PET-OMat-S (machine-learned potential) predicts that Sr4GeTeSe4 (I4/m) has an elastic modulus C$_{44}$ of 19.00 GPa, a ν$_{VRH}$ of 0.245, a polycrystalline longitudinal sound velocity of 3.993 km/s, a polycrystalline transverse sound velocity of 2.320 km/s and a Debye temperature from elastic wave velocities of 244.0 K.